Within optPBE-vdW, RhGe4 (P3121) (remark: doubtful: it includes the strain energy of another functional's geometry) is found to have a ΔE$_f$ of -0.13 eV atom⁻¹.
Within hybrid DFT (HSE06), a (100) film of GeTe (about 12 Å thick) is found to have a computed lowest direct band-gap energy E$_{dir}$ of 0.754 eV.
The (001) surface of Ta5Mo2 (C2/m) (14.3 Å film) was studied in optB88-vdW, where its density of states within about 0.2 eV of the Fermi energy equals 0.859 states/eV per atom.
The (10-10) surface of Sr2PtIn6 (P-3m1) (11.4 Å film) was studied in hybrid DFT (HSE06), where its vacuum work function equals 3.12 eV.
Within MVS, a sheet of Bi$_4$Sb$_2$SeTe$_8$ is found to have an ionisation energy of 5.53 eV.
The (100) surface of MgSnFeF6 (C2) (10.5 Å film) was studied in PBEsol+DMFT, where its largest lasting magnetic moment of any d shell in the paramagnetic regime equals 3.920 μB and its largest unscreened (instantaneous) d-shell local moment equals 3.930 μB.
Within DFT (LDA), Ni$_6$AuZn$_5$ (P2/m, No. 10) is found to have a density of states within about 0.4 eV of the Fermi energy of 0.446 states/eV per atom.
Within PET-OMAD-S (machine-learned potential), BaCaZn (I4mm, No. 107) is found to have a mean atomic volume of 34.3 Å³/atom.
Within hybrid DFT (HSE06), the (010) surface of orthorhombic BeSiN2 (Pna21) (14.4 Å film) is found to have a computed band gap of 4.86 eV.
Within MACE-MPA-0 (machine-learned potential), Ca$_2$HfPbO$_6$ (P2$_1$/c, No. 14) is found to have a bulk elastic modulus of 143 GPa.
Within DFT (r2SCAN), RbCdBiBr5Cl (P1) is found to have a ΔE$_f$ of -1.34 eV atom⁻¹.
Within r2SCAN+D3(BJ), a sheet of Cu$_2$Te (Cmcm, No. 63) (1 layer) is found to have a density of states within about 0.2 eV of the Fermi energy of 0.472 states/eV per atom.
A neutral As vacancy defect in Ga$_4$NP$_2$As (P3m1, No. 156) (32-atom cell, from the pure elements) was studied in PET-MAD-S 1.6 (machine-learned potential), where its formation enthalpy equals 2.43 eV.
Within DFT (r2SCAN), P at the O position (site 2 of 2) in Sr$_5$CaO$_6$ (C2/m, No. 12) (1 in 24) (remark: doubtful: two programs disagree under PBEsol) is found to have a highest spin moment of any atom of 0.573 μB.
In at the Ge position in Bi$_2$Ge$_3$O$_9$ (P6$_3$/m, No. 176) (1 in 6) was studied in DFT (LDA) (remark: doubtful: it includes the strain energy of another functional's geometry), where its substitution energy equals 2.60 eV.
A neutral O vacancy defect (site 1 of 4) in TiRu$_3$O$_8$ (P2/m, No. 10) (48-atom cell) was studied in DFT (r2SCAN), where its density of states within about 0.4 eV of the Fermi energy equals 0.565 states/eV per atom.
a (001)-oriented BaIrIn$_2$ surface (Cmcm, No. 63) (12.1 Å film) was studied in r2SCAN+SOC, where its density of states within about 0.2 eV of the Fermi energy equals 0.519 states/eV per atom.
A neutral Pt vacancy defect in WPt$_{12}$ (Im-3, No. 204) (26-atom cell, W-rich) was studied in SevenNet-l3i5 (machine-learned potential), where its formation enthalpy equals 0.97 eV.
MgScTi$_4$Ni$_6$ (I4/mmm, No. 139) was studied in OFR2 (remark: doubtful: it includes the strain energy of another functional's geometry), where its ΔE$_f$ equals -0.39 eV atom⁻¹.
A (10-10) film of ScZr$_8$ (about 7 Å thick ({11-20} on the underlying hexagonal axes), with Ti for the outermost Zr) was studied in DFT (PBEsol), where its density of states within about 0.2 eV of the Fermi energy equals 1.605 states/eV per atom, its spin polarization near E$_F$ equals 13.95 % and its highest spin moment of any atom equals 1.119 μB.
Within DFT (PBEsol), a neutral N vacancy defect (next to 4 Sc) in CaSc$_2$SiN$_4$ (Cmcm, No. 63) (48-atom cell, from the pure elements) is found to have a formation enthalpy of 3.84 eV.
Sn substituting for Bi in AuInBi (C2/m) (1 in 8) was studied in hybrid DFT (HSE06) (remark: doubtful: it includes the strain energy of another functional's geometry), where its substitution energy equals 0.09 eV.
AuAlS$_2$ (P2/c, No. 13) was studied in DFT (PBEsol), where its bulk elastic modulus equals 85 GPa.
A neutral Ir vacancy (next to 1 Ir, 3 Mg and 8 Zn) in Mg2Ir3Zn6 (C2/m) (33-atom cell) was studied in DFT (LDA), where its density of states within about 0.4 eV of the Fermi energy equals 0.378 states/eV per atom.
Within DFT (PBEsol), Sc$_4$GeO$_8$ (C2/m, No. 12) is found to have a bulk elastic modulus of 132 GPa.
Within WC, ZrV4W (F-43m) is found to have a density of states within about 0.4 eV of the Fermi energy of 1.317 states/eV per atom.
Within DFT (r2SCAN), a (11-20)-oriented CaLaPt$_4$In$_2$ surface (P-6m2, No. 187) (6.9 Å film) is found to have an average nearest-neighbor distance ⟨d$_{NN}$⟩ of 2.770 Å, a vertical distance between the film's topmost and bottommost nuclei of 4.784 Å and a shortest interatomic distance of 2.697 Å.
Within PBEsol+SOC, NiCu$_3$Al (Cm, No. 8) is found to have a magnetization M of 0.04 Bohr magnetons per atom.
Within vdW-DF-cx, Ge at the C position in 211 MAX phase Ti$_2$AlC (1 in 8) (remark: doubtful: it includes the strain energy of another functional's geometry) is found to have a substitution energy of 3.89 eV.
a (010)-oriented BaAg$_2$InSn surface (Imm2, No. 44) (9.6 Å film) was studied in DFT (PBEsol), where its γ$_{surf}$ equals 0.76 J/m².
In2TeS4 (I4/m) was studied in hybrid DFT (HSE06), where its computed lowest direct band-gap energy E$_{dir}$ equals 2.633 eV.
Ti$_3$NSe (Cmcm, No. 63) was studied in SevenNet-0 (machine-learned potential) (remark: without LO-TO splitting), where its highest-frequency Γ mode without LO–TO splitting equals 530 cm^-1.